First-principles data

PBEsol run on Hf5In (P4/mmm), neutral In vacancy, 24-atom cell, In-rich finished: E_f = 2.34 eV
optB88-vdW run on HfZr2PtTe8 (P3m1, trigonal), neutral Zr monovacancy (V_Zr) (site 2 of 2), 36-atom host supercell, chemical potentials taken from the elemental phases (remark: doubtful: it includes the strain energy of another functional's geometry) finished: E_f = 5.10 eV
OFR2 run on MgCd2Hg2Te5 (Cm), neutral Hg interstitial, 30-atom cell, from the pure elements (remark: doubtful: it includes the strain energy of another functional's geometry) finished: E_f = 0.99 eV
GAM run on Mo2STe3 (P-6m2, hexagonal), neutral Mo on the Te site (Mo_Te) (site 1 of 3), 48-atom host supercell, chemical potentials taken from the elemental phases (remark: doubtful: it includes the strain energy of another functional's geometry) finished: E_f = 3.99 eV
optB88-vdW run on Ca5Zn2Al (Fmmm, orthorhombic), neutral Al on the Zn site (Al_Zn), 32-atom host supercell, chemical potentials taken from the elemental phases (remark: doubtful: it includes the strain energy of another functional's geometry) finished: E_f = -0.09 eV
r2SCAN run on Y4RuIr (C2/c, monoclinic), neutral Y monovacancy (V_Y) (4-fold site), 24-atom host supercell, chemical potentials taken from the elemental phases finished: E_f = 2.22 eV
SevenNet-0 (machine-learned potential) run on In3Al2P2As3 (Imm2, orthorhombic), neutral As monovacancy (V_As) (next to 2 Al and 2 In), 30-atom host supercell, chemical potentials taken from the elemental phases finished: E_f = 2.11 eV
r2SCAN+rVV10 run on RuNi4 (I4/m, tetragonal), neutral C interstitial (C_i), in the ruthenium-rich limit, using a cell of 30 atoms finished: E_f = 0.79 eV
r2SCAN+SOC run on Cd8STe7 (Amm2, orthorhombic), neutral S on the Te site (S_Te) (site 2 of 4), 32-atom host supercell, chemical potentials taken from the elemental phases (remark: doubtful: it includes the strain energy of another functional's geometry) finished: E_f = -0.13 eV
r2SCAN run on Ni4AuIn (F-43m, cubic), neutral In monovacancy (V_In), 24-atom host supercell, chemical potentials taken from the elemental phases (remark: not the ground state; doubtful) finished: E_f = 2.24 eV
SevenNet-0 (machine-learned potential) run on BaLaNO (R3m, rhombohedral), neutral Li interstitial (Li_i), 28-atom host supercell, chemical potentials taken from the elemental phases finished: E_f = 0.96 eV
HSE06+D3(BJ) run on Hf4S5Se2Te (Cm, monoclinic), neutral Hf monovacancy (V_Hf) (next to 3 S, 1 Se and 2 Te), 24-atom host supercell, chemical potentials taken from the elemental phases (remark: doubtful: it includes the strain energy of another functional's geometry) finished: E_f = 5.64 eV
MACE-MPA-0 (machine-learned potential) run on Sn2Ge3SiN8 (Imm2), neutral Sn vacancy, 28-atom cell, from the pure elements finished: E_f = 5.38 eV
HSE06 run on Ti5Ta3C4 (R3m, rhombohedral), neutral C monovacancy (V_C) (next to 2 Ta and 4 Ti), 24-atom host supercell, chemical potentials taken from the elemental phases (remark: doubtful: it includes the strain energy of another functional's geometry) finished: E_f = 2.99 eV
TM run on TaPt7 (C2/m, monoclinic), neutral O interstitial (O_i), in the tantalum-rich limit, using a cell of 32 atoms (remark: doubtful: it includes the strain energy of another functional's geometry) finished: E_f = 1.39 eV
r2SCAN+SOC run on Zr2RhPt3Si4 (P-4m2, tetragonal), neutral Rh monovacancy (V_Rh), 40-atom host supercell, chemical potentials taken from the elemental phases (remark: doubtful: it includes the strain energy of another functional's geometry) finished: E_f = 2.36 eV
WC run on SrBiO3 (R3, rhombohedral), neutral Li interstitial (Li_i), 30-atom host supercell, chemical potentials taken from the elemental phases (remark: doubtful: it includes the strain energy of another functional's geometry) finished: E_f = -1.46 eV
PBEsol run on Ru2NiCu (P4/mmm, tetragonal), neutral Ru on the Cu site (Ru_Cu), 36-atom host supercell, chemical potentials taken from the elemental phases finished: E_f = -0.26 eV
MACE-MPA-0 (machine-learned potential) run on SrRhCoSi2 (I-4m2, tetragonal), neutral Rh on the Co site (Rh_Co), 25-atom host supercell, chemical potentials taken from the elemental phases finished: E_f = -1.16 eV
PET-OMAD-S (machine-learned potential) run on HfPt4In (P21/m, monoclinic), neutral In on the Hf site (In_Hf), 24-atom host supercell, chemical potentials taken from the elemental phases finished: E_f = 2.56 eV
PBEsol run on CaPt2B2C (I4/mmm, tetragonal), neutral C on the B site (C_B), 30-atom host supercell, chemical potentials taken from the elemental phases finished: E_f = 2.04 eV
rev-vdW-DF2 run on BaP2O4H4 (P2/c, monoclinic), neutral Ba monovacancy (V_Ba), 44-atom host supercell, chemical potentials taken from the elemental phases (remark: doubtful: it relaxed to a cell whose proportions differ from the given one's by over 8%) finished: E_f = 11.16 eV
PBEsol run on Ni2HfGe2 (I4/mmm), neutral Ni vacancy, 25-atom cell, from the pure elements finished: E_f = 0.35 eV
r2SCAN run on WCo2Ga (P4/mmm, tetragonal), neutral Ga on the W site (Ga_W), 32-atom host supercell, chemical potentials taken from the elemental phases finished: E_f = 0.22 eV